Computed values

1. RhCu2Zn5 intermetallic (C2/m, no. 12), neutral missing Rh atom (V_Rh), supercell size: 32 atoms, reference: pure elements: MACE-MPA-0 (machine-learned potential) formation energy 1.5 eV
2. F1 O4 P1 V1 (P-1, no. 2), neutral antisite P on the vanadium sublattice (P_V) (site 2 of 2), supercell size: 28 atoms, reference: pure elements: PBEsol formation energy 2.5 eV
3. MnRhAs (manganese rhodium arsenide) (P6_3mc, no. 186), neutral antisite Rh on the Mn sublattice (Rh_Mn), supercell size: 36 atoms, reference: pure elements: MACE-MPA-0 (machine-learned potential) formation energy -0.2 eV
4. ScF3 (R-3c), neutral F interstitial, 32-atom cell, Sc-rich: PBEsol formation energy 6.2 eV
5. Ba1 O1 S1 Zn1 (Pca2_1, no. 29), neutral missing S atom (V_S), supercell size: 32 atoms, reference: pure elements: HSE06 (remark: doubtful: it includes the strain energy of another functional's geometry) formation energy 3.7 eV
6. Al1 Ga3 P3 Sb1 (Pmm2, no. 25), neutral interstitial P (P_i), supercell size: 32 atoms, reference: pure elements: PBEsol formation energy 2.7 eV
7. NaAu3ZrTe4 (sodium gold zirconium telluride) (P-43m, no. 215), neutral missing Na atom (V_Na), supercell size: 36 atoms, reference: pure elements: HSE06 (remark: doubtful: it includes the strain energy of another functional's geometry) formation energy 1.8 eV
8. MgTaRh2 (I4/mmm), neutral Ta vacancy, 32-atom cell, from the pure elements: r²SCAN formation energy 2.3 eV
9. Na3Ca3AlSb4 (P63mc), neutral Na vacancy, 44-atom cell, from the pure elements: SOGGA (remark: doubtful) formation energy 1.3 eV
10. Al1 In3 P2 Sb2 (Fmm2, no. 42), neutral missing Sb atom (V_Sb), supercell size: 32 atoms, reference: pure elements: r²SCAN formation energy 2.2 eV
11. YNiCuZn (R3m), neutral Ni-on-Y antisite, 32-atom cell, from the pure elements: TM (remark: doubtful: it includes the strain energy of another functional's geometry) formation energy 3.3 eV
12. Ge7 Si5 (Pm, no. 6), neutral antisite Si on the Ge sublattice (Si_Ge) (site 7 of 7), supercell of 24 atoms, under silicon-rich conditions: r²SCAN formation energy 0.0 eV
13. AuAg8In3 intermetallic (P3m1, no. 156), neutral antisite Au on the Ag sublattice (Au_Ag) (site 7 of 8), supercell size: 48 atoms, reference: pure elements: HSE06 (remark: doubtful: it includes the strain energy of another functional's geometry) formation energy -0.2 eV
14. HfTi3Si4 (hafnium titanium silicide) (Pmc2_1, no. 26), neutral missing Si atom (V_Si) (next to 2 Hf, 2 Si and 5 Ti), supercell size: 32 atoms, reference: pure elements: HSE06 (remark: doubtful: it includes the strain energy of another functional's geometry) formation energy 3.0 eV
15. La3In3Ga intermetallic (P-1, no. 2), neutral missing Ga atom (V_Ga), supercell size: 28 atoms, reference: pure elements: LDA (remark: doubtful: it includes the strain energy of another functional's geometry) formation energy 2.1 eV
16. Y4SiSbTe2 (P2/m), neutral Si interstitial, 32-atom cell, from the pure elements: PBEsol formation energy 1.8 eV
17. U2Ir2Sn intermetallic (P4/mbm, no. 127), neutral missing Sn atom (V_Sn), supercell size: 30 atoms, reference: pure elements: r²SCAN (remark: doubtful) formation energy 2.4 eV
18. Al2 As1 In2 P3 (P3m1, no. 156), neutral missing In atom (V_In) (site 2 of 2), supercell size: 32 atoms, reference: pure elements: r2SCAN+D4 (remark: doubtful) formation energy 4.3 eV
19. RhF3 (Fd-3m), neutral F vacancy, 32-atom cell, F-rich: PBEsol formation energy 4.0 eV
20. V6Al2C (vanadium aluminum carbide) (Immm, no. 71), neutral missing vanadium atom (Va_V) (14-fold site), supercell size: 36 atoms, reference: pure elements: BLYP (remark: doubtful: it includes the strain energy of another functional's geometry) formation energy 2.4 eV
21. K2IrO4 (C2/m), neutral O vacancy (next to 1 Ir), 28-atom cell, from the pure elements: HSE06 (remark: doubtful: it includes the strain energy of another functional's geometry) formation energy 1.2 eV
22. YScIn2N4 (yttrium scandium indium nitride) (I4/mmm, no. 139), neutral interstitial F (F_i), supercell size: 32 atoms, reference: pure elements: SCAN+rVV10 (remark: doubtful: it includes the strain energy of another functional's geometry) formation energy -0.5 eV
23. HgZn2Te3 (mercury zinc telluride) (Pm, no. 6), neutral missing Zn atom (V_Zn) (site 4 of 4), supercell size: 24 atoms, reference: pure elements: HSE06 (remark: doubtful: it includes the strain energy of another functional's geometry) formation energy 3.0 eV
24. Ge7S2Se2Te3 (Cm), neutral Ge interstitial, 56-atom cell, from the pure elements: LDA formation energy 1.9 eV